Computed values

Crystal  Case  Functional  Remark  Result
gas-phase abstraction pathway from IrCl3 + SiH3 to IrCl2 + SiH3Cl  -  transition-state theory with Eckart tunneling on r2SCAN-D4//ωB97X-D3(BJ)  not checked against measurements; in ωB97M-V at 300 °C it's limited by collisions, so only an upper bound; overstated, as the saddle lies below the reactants; strong spin-orbit coupling is left out  log₁₀ of the second-order rate constant (cm³ molecule⁻¹ s⁻¹) in the infinite-pressure limit at 100 °C -9.4; log₁₀ of the second-order rate constant (cm³ molecule⁻¹ s⁻¹) in the infinite-pressure limit at 200 °C -9.3; log₁₀ of the second-order rate constant (cm³ molecule⁻¹ s⁻¹) in the infinite-pressure limit at 300 °C -9.3; log₁₀ of the second-order rate constant (cm³ molecule⁻¹ s⁻¹) in the infinite-pressure limit at 400 °C -9.3
bilayer of α-In2Se3-type In2S3 (fourfold side up) on α-In2Se3-type In2S3 (fourfold side down) midway between AbBcA BaCcB and AbBcA CbAaC stacking  stacking listed bottom to top, anions in uppercase, under an out-of-plane electric field D/ε0, positive pointing up, fixed atomic positions  rev-vdW-DF2  not checked against measurements  energy relative to AbBcA BaCcB stacking at 2 V/nm 22.44 meV per unit cell
hydroxylated α-Al$_2$O$_3$(0001) (15.3 bridging OH/nm²)  ordered monolayer of the aminosilane C10H17NSi (O-H* + R-SiMe2(NMe2) → O-SiMe2R* + HNMe2, R = phenyl), molecular coverage 3.41 nm⁻², 2 per periodic cell  rev-vdW-DF2  not checked against measurements; includes a rearrangement of the surface  SAM formation energy per molecule vs the unfunctionalized surface and gas-phase precursor (negative if exothermic) 0.75 eV; area-normalized reaction energy with respect to the uncoated substrate and the vapor (negative values favorable) 2.6 eV/nm²
α-cristobalite SiO$_2$(101) slab with single (Q3) silanols at a coverage of 4.9 nm⁻²  C atom (in a molecule with no bond to the surface; bonded to H, 2 C and Ru; one of 5 alike) of intact adsorbed (2,4-dimethylpentadienyl)(ethylcyclopentadienyl)ruthenium, areal coverage of 0.61 per square nanometer  PBEsol ΔSCF on r2SCAN+rVV10 geometries  its lab check passed, but had no case like this  C 1s BE (vs. E$_{vac}$ of the adsorbate-free surface, one-point calibration to experiment) 290.30 eV
InGaZnO$_4$ (amorphous, low density, 5.53 g/cm³)  In atom (bonded to 5 O; 3.62 Å from the defect) at interstitial H (charge +1; as a hydroxyl; nearest metals In at 2.7 Å, In at 2.7 Å, Ga at 2.9 Å, In at 3.6 Å and Ga at 4.0 Å)  DFT-r2SCAN  such values missed their lab check, which had only other elements; a learned potential made the glass  nuclear quadrupole interaction constant C_Q(¹¹⁵In) 157 MHz; asymmetry η$_Q$ of the quadrupole coupling tensor 0.77
breakdown of Mo(CO)5 already adsorbed on molybdenum (110) into Mo(CO)4* and CO*  -  RPBE//rev-vdW-DF2  the barrier may be too low, as DFT didn't follow the whole path  E$_{TS}$ − E$_{IS}$, with the adsorbed reactant as initial state 0.13 eV
reaction TiF* → Ti* + F* on Si/Ti-terminated C54-TiSi2(131) (axes a < b < c)  -  optB88-vdW//rev-vdW-DF2  this method puts whole depositions too far uphill  energy of reaction with all species adsorbed separately 0.52 eV
a-Si$_3$N$_4$ surface bearing 4.3 NH$_2$ groups and 4.3 NH groups per nm²  reaction [C4H7O2]* + Hf(NMe2)4 → NMe2* + [C4H7O2]Hf(NMe2)3 (Hf(NMe2)4 = tetrakis(dimethylamido)hafnium) at a full inhibitor layer of butanoic acid (bound by nPrCOOH + NH2* → C4H7O2* + NH3; 4.3 per nm²), 1.16 nm² surface unit cell  rev-vdW-DF2//r2SCAN+rVV10  not checked against measurements; from a constrained structure, not a true saddle; its edge-sharing tetrahedra may be unusually reactive; one patch of a glass that a learned potential made; the slab has a lower form  transition-state level, with the zero of energy at the separated reactants 4.31 eV; reaction barrier from the adsorbed state 5.00 eV
amorphous In-Ga-Zn oxide (In:Ga:Zn = 3:2:1)  O atom (bonded to 1 In and 2 Ga; 3.60 Å from the defect) at an O vacancy (charge +2; the missing O was bonded to 2 In and 1 Ga; nearest metals In at 2.0 Å, In at 2.4 Å, Ga at 2.6 Å, Ga at 3.0 Å and Ga at 3.4 Å)  DFT-r2SCAN  not checked against measurements; a learned potential made the glass; without the cell's charged background, about 0.2 eV higher per unit of positive charge; with the core hole its sign may differ  O 1s XPS binding energy shift (initial-state approximation) referenced to the mean of all O sites in the defect-free film 0.85 eV; initial-state O 1s core-level shift (CLS) from the same atom's binding energy in the pristine structure -0.09 eV
a-InZnO (In:Zn = 1:3)  Zn atom (bonded to 4 O; 3.06 Å from the defect) at an O vacancy (charge 0; the missing O was bonded to 2 In and 1 Zn; nearest metals Zn at 1.6 Å, In at 1.9 Å, In at 2.3 Å, Zn at 2.7 Å and Zn at 3.1 Å)  DFT-r2SCAN  not checked against measurements; a learned potential made the glass; it may ionize in a larger cell; with the core hole its sign may differ  Zn 1s XPS binding energy shift (initial-state approximation) referenced to the mean of all Zn sites in the defect-free film 0.17 eV; initial-state Zn 1s core-level shift (CLS) from the same atom's binding energy in the pristine structure 0.09 eV
Ru adatom bearing a cyclic CCHCHCHCHCH ligand on Ru(10$\bar{1}$1)  -  RPBE//rev-vdW-DF2  the same calculation in rev-vdW-DF2 missed its lab check  formation energy E$_f$ with respect to solid ruthenium and gaseous CH$_4$ and H$_2$ 7.47 eV
the reaction Al(C2H5)F2* → AlF2* + C2H5* on Al-terminated γ-TiAl(110)  -  optB88-vdW//rev-vdW-DF2  the same calculation in rev-vdW-DF2 missed its lab check; no saddle was found on the path  barrier along the proposed path, relative to the adsorbed reactant 0.57 eV; E$_{max}$ of the proposed path vs. gas-phase reactant -1.44 eV
a-InGaO (In:Ga = 3:1)  metal atom (of those within 4 Å) whose 1s level changes most at an O vacancy (charge +2)  HSE06 on r2SCAN geometries  such values missed their lab check; a learned potential made the glass; some sites include a lasting rearrangement of the glass  ⁷¹Ga nuclear quadrupole coupling constant C_Q (mean absolute value, 4 sites with Ga in that position) 23.0 MHz; minimum magnitude of C_Q(⁷¹Ga) over 4 such Ga sites 10.8 MHz; max abs(C_Q) of ⁷¹Ga for 4 sites with Ga as that atom 31.6 MHz; standard deviation (1σ) of the magnitude of the ⁷¹Ga quadrupolar coupling constant C_Q over 4 sites where that atom is Ga 9.7 MHz
HfO$_2$ (Pca2₁)  (001) film with ε$_{xx}$ = ε$_{yy}$ = +3% in the film plane, monodomain, index 1 for the long axis, index 3 for the polarization direction relative to fluorite  r2SCAN+rVV10  not checked against measurements  piezoelectric stress coefficient e$_{33}$ -2.46 C/m2; piezoelectric stress coefficient e$_{31}$ -3.98 C/m2; piezoelectric stress coefficient e$_{32}$ -2.14 C/m2; piezoelectric stress coefficient e$_{15}$ -0.80 C/m2; piezoelectric stress coefficient e$_{24}$ 0.28 C/m2
dissociative ionization of gaseous HfCl$_4$(C$_2$H$_4$) by electron impact to give HfCl$_4$ + C$_2$H$_4$⁺ + 2 e⁻  -  PBE0-D3(BJ)//ωB97X-D3(BJ)  not checked against measurements  thermochemical reaction threshold ΔE(0 K) 10.42 eV
reaction 2 NiCp2(g) + 2 SiHCl3(g) + 2 H2(g) → Ni2Si(s) + SiCl4(g) + 4 CpH(g) + 2 HCl(g)  -  ωB97M-V with measured sublimation enthalpies and rev-vdW-DF2's formation energy of the solid  this method missed its lab check  heat of reaction at 298 K (ΔH) -1.66 eV